According to LDA, Ga2 Ge1 Mg1 N4 (Amm2, orthorhombic) has a computed electronic band gap of 0.52 eV.